First-principles data

According to RPBE on rescaled rev-vdW-DF2 geometries, inward H diffusion at the FM Ni(100) surface (1.8 H atoms/nm², from its most stable site on the surface to that up to 2.15 Å deep) (remark: the same calculation in rev-vdW-DF2 missed its lab check) has an overall barrier (without zero-point energy) of 0.98 eV. According to r2SCAN on r2SCAN+rVV10 geometries, the adsorbed product of the step MoCl5 → MoCl4* + Cl* on bare Ir(111) (coverage 0.98 per nm²) (remark: the product may have lower forms) has a work function with the adsorbate of 5.49 eV. At the r2SCAN+rVV10 level, Sc/1H-MoTe₂ free-standing monolayer with one Te2 double vacancy, both Te atoms of a column removed (one Sc atom) (remark: not checked against measurements; leaving the opening costs more; at its deepest site the atom has taken the place of one Mo, which it pushed off) shows a barrier to pass through the sheet from its deepest site of 1.10 eV. According to r2SCAN+rVV10, the etch step (*Ge)2(*SiH)Ge• + HCl(g) → (*Ge)2(*SiH)GeCl + H(g) (the dangling bond taking Cl from HCl) on (2×1) Si₀.₅Ge₀.₅(100) with one hydrogen atom chemisorbed on each atom of the surface dimers (1.22 nm² cell) (remark: its k-points omit Γ, so the gap may be too wide; one random arrangement of the alloy) has a calculated gap of the thin slab with its surface states (before the step) of 0.89 eV, a calculated gap of the thin slab with its surface states (at the transition state) of 1.57 eV and a calculated gap of the thin slab with its surface states (after the step, with any gaseous product gone) of 1.66 eV. At the rev-vdW-DF2 level, H2 adsorbed on Al-terminated γ-TiAl(110) precovered with 17.5 Al per nm² (1.37 nm² cell) (remark: an adsorbed state may be short-lived) shows a net Bader charge on the adsorbate of -0.02 e, a work function change on adsorption of -0.01 eV and a highest harmonic wavenumber of the adsorbate of 4277 cm-1. According to LAK ΔSCF on r2SCAN geometries, an O atom (of a hydroxyl; neighbours Zn at 2.03 Å (which has 4 O), Ga at 2.04 Å (5 O), Zn at 2.15 Å (4 O); H at 0.970 Å; 0.97 Å from the defect) at interstitial H (charge -1; as a hydroxyl; nearest metals Ga at 2.4 Å, Zn at 2.4 Å, Zn at 2.5 Å, Ga at 3.0 Å and Ga at 3.4 Å) in amorphous Ga-Zn oxide (Ga:Zn = 2:1) (remark: a learned potential made the glass; metals trap two of the electrons; includes a lasting rearrangement of the glass; without the cell's charged background, about 0.2 eV higher per unit of positive charge) has a core-level O 1s binding-energy shift (relative to its element's mean in the defect-free film) of 1.97 eV. According to GGA-PBEsol, F at the Σ5 (001) twist grain boundary in fcc Cu (one solute atom per 0.64 nm²) (remark: only its sign in r2SCAN was checked against measurements) has a Rice-Wang change in the work of separation per solute atom (negative if embrittling) (solute at its most stable site on either fracture surface) of -1.92 eV. According to r2SCAN + defect scattering theory, an added Pd atom in CoSi₂ (Fm3̄m) (having taken the site of one Co, which it pushed off) (remark: not checked against measurements; less reliable, as a host atom has left its site) has a residual resistivity in the dilute limit of 11.3 μΩ cm per at.%. According to HSE06, Co on Ti's site in anatase TiO2 (I41/amd) (charge 0, spin 1/2, about C2v symmetry, nucleus: O with 1 Co at 1.77 Å and 2 Ti at 2.00 Å, 1.77 Å from the atom with the most spin) (remark: a lower, rearranged state exists) has a principal ¹⁷O hyperfine value (smallest in size) of 9.62 MHz, a principal ¹⁷O hyperfine value (middle in size) of 20.4 MHz, a principal ¹⁷O hyperfine value (largest in size) of -69.3 MHz and a core-polarization part of the isotropic ¹⁷O hyperfine coupling of 18.6 MHz. At the r2SCAN + transition-state theory with a kT/h prefactor level, a near-interface Ga dangling bond with three As back-bonds at Al₂O₃/In₀.₅Ga₀.₅As(110) (1.2 Å into the In0.5Ga0.5As from interface 1, the upper (110) face of In0.5Ga0.5As against Al2O3, total charge 0, reaction: Ga-H + H2O → Ga-OH + H2) (remark: one path at one site in one model; the products have a lower arrangement; not checked against measurements) shows a log10 of the zero-point-corrected reverse rate per second (at 125 °C) of 2.2 and a log10 of the zero-point-corrected reverse rate per second (at 400 °C) of 6.8. According to r2SCAN+rVV10//rev-vdW-DF2, the reaction ScCp2Cl* + SiH3* → ScCp2* + SiH3Cl* on Sc/Si-terminated ScSi(010) (axes c < a < b) (remark: this method puts whole depositions too far uphill) has a reaction energy (each species adsorbed separately) of 1.55 eV. According to HSE06, F_{O}-Be_{Ga} in β-Ga₂O₃ (C2/m) (charge +1, spin 1/2, on the Ga site with 4 O at a mean 1.84 Å and the O site with 3 Ga at a mean 1.91 Å, about C1 symmetry, nucleus: O with 3 Ga at 1.87 to 1.99 Å, 2.43 Å from the atom with the most spin) has an isotropic ¹⁷O hyperfine coupling a of -46.2 MHz, an axial ¹⁷O hyperfine coupling b (A∥ = a + 2b) of -35.0 MHz, a quadrupole coupling eQVzz/h of ¹⁷O of 1.75 MHz, a field-gradient asymmetry η of 0.04, a net spin on the atom (in its Voronoi cell) of 0.205 electrons and a net s spin on the atom (in its PAW sphere) of 0.007 electrons. At the r²SCAN level, an O atom (bonded to 1 In, 1 Ga and 1 Zn; 3.12 Å from the defect) at interstitial H (charge -1; as H on metal; nearest metals Zn at 1.6 Å, Zn at 1.7 Å, Ga at 3.0 Å, Ga at 3.1 Å and Zn at 3.6 Å) in amorphous In-Ga-Zn-O (In:Ga:Zn = 1:1:4) (remark: not checked against measurements; a learned potential made the glass; usually not the lowest form at this charge; without the cell's charged background, about 0.2 eV higher per unit of positive charge; with the core hole its sign may differ) shows an initial-state O 1s binding-energy shift (relative to its element's mean in the defect-free film) of 0.05 eV and an initial-state O 1s binding-energy shift (relative to the same atom without the defect) of 0.27 eV. According to optB86b-vdW on r2SCAN geometries, interstitial Fe in MoN (Pnma) (remark: not checked against measurements; the perfect host can distort, which makes this less sure) has a solution energy (against bulk Fe) of 3.27 eV. At the HISS level, Re on Cd's site in zinc-blende CdTe (F-43m) (net spin 0 μB at charge +1 and 1 μB at charge 0, in a metastable form at charge 0) (remark: a lower electronic state was found; this method missed its lab check) shows a transition level above valence band (+1/0) of 1.38 eV and a transition level below conduction band (+1/0) of 0.47 eV. At the DD-r2SCAN level, As on C's site next to interstitial C in C (Fd-3m) (in its lowest form at each charge) shows a lowest principal value of the elastic dipole (positive if it expands the crystal) (charge -1, Fermi level at the valence band top) of 35.6 eV, a middle principal value of the elastic dipole (positive if it expands the crystal) (charge -1, Fermi level at the valence band top) of 46.2 eV and a highest principal value of the elastic dipole (positive if it expands the crystal) (charge -1, Fermi level at the valence band top) of 104.0 eV. At the r²SCAN level, an In atom (bonded to 6 O; to 5 O without the defect; 2.95 Å from the defect) at an O vacancy (charge +2; the missing O was bonded to 3 In; nearest metals In at 1.9 Å, In at 2.2 Å, In at 2.5 Å, In at 3.0 Å and In at 3.2 Å) in amorphous In-Zn-O with In:Zn = 2:1 (remark: such values missed their lab check, which had only other elements; a learned potential made the glass) shows a quadrupole coupling C_Q of ¹¹⁵In of 145 MHz and a field-gradient asymmetry η of 0.22. At the RPBE//rev-vdW-DF2 level, an adlayer of N(CH₃)₃ on Al/Cu-terminated η2-CuAl(001) (axes b < c < a) (1.23 nm² cell) (remark: not checked against measurements) shows a mean adsorption energy per adsorbate (negative if bound) (0.8 per nm²) of -0.41 eV, a mean adsorption energy per adsorbate (negative if bound) (1.6 per nm²) of -0.32 eV and a mean adsorption energy per adsorbate (negative if bound) (2.4 per nm²) of -0.17 eV. According to LAK with a full core hole on r2SCAN geometries, an O atom (neighbours In at 2.10 Å (which has 4 O), In at 2.17 Å (5 O), In at 2.24 Å (6 O), In at 2.41 Å (5 O); 2.57 Å from the defect) at an O vacancy (charge +2; the missing O was bonded to 3 In; nearest metals In at 2.2 Å, In at 2.4 Å, In at 2.6 Å, In at 3.0 Å and In at 3.4 Å) in In₂O₃ in the amorphous phase (remark: such values missed their lab check; a learned potential made the glass) has a shift of the onset of the O K-edge absorption (relative to the same atom without the defect) of -0.07 eV and a shift of the centroid of the O K-edge absorption (relative to the same atom without the defect) of 0.00 eV. At the ωB97X-D3(BJ) level, the gas-phase silylation Cu(dmap)2 + SiHCl3 → Cu(SiCl3)(dmap) + Hdmap (Hdmap: 1-dimethylamino-2-propanol, dmap: 1-dimethylamino-2-propoxide) shows a Cu-Si distance (new bond in the first product) of 2.30 Å, a Cu-Si Mayer bond order (new bond in the first product) of 0.92, a Hirshfeld charge on the Cu in the first product of 0.49 e, a H-O distance (new bond in the second product) of 0.97 Å and a H-O Mayer bond order (new bond in the second product) of 0.96. At the HSE06 on r2SCAN geometries level, interstitial Cu at the full screw dislocation core in InP (F4̄3m) (Burgers vector 1/2⟨110⟩, line along ⟨110⟩, core structure: glide set, reconstructed with a double period, one defect per 16.7 Å of line) (remark: the same calculation in r2SCAN missed its lab check in Si; the core shifts or is rebuilt, so it depends on the defects' spacing) shows a binding energy to the dislocation (positive if they attract, Fermi level 0.55 eV above the valence band) of 0.87 eV and a binding energy to the dislocation (positive if they attract, Fermi level 1.25 eV above the valence band) of 1.21 eV. According to r²SCAN, Ca on Ga's site next to Si on Ga's site in wurtzite GaN (P63mc) (charge 0, atom: N with 1 Si at 1.72 Å, 2 Ga at 1.95 to 1.96 Å and 1 Ca at 2.26 Å, 1.7 Å from the defect) has a Bader charge of N (ground state) of -1.94 e and a change in the Bader charge of N (from the perfect crystal) of -0.33 e. According to HSE06, a Ba_{Y} center in YAl₃N₄ (Cm) (an ordered alloy) (remark: not checked against measurements) has a zero phonon line (electron capture at charge 0) of 2.36 eV, a relaxation energy (electron capture at charge 0) of 0.75 eV, a mean phonon energy (electron capture at charge 0) of 60 meV, a lower bound on the Huang Rhys factor (electron capture at charge 0) of 12.6, a classical barrier to nonradiative capture (electron capture at charge 0) of 0.86 eV and an emission peak if radiative (electron capture at charge 0) of 1.61 eV. At the r2SCAN+rVV10 level, layered hexagonal (held flat) AlN with Zn on 8.33% of the cation sites and Zr on 8.33% of the cation sites (clamped to the wurtzite phase's (0001) plane at -2% biaxial strain, one quasi-random Al40Zn4Zr4N48 cell) shows a mean Bader charge of Al of 2.52 e, a mean Bader charge of Zn of 1.10 e, a mean Bader charge of Zr of 2.29 e and a mean Bader charge of N of -2.38 e.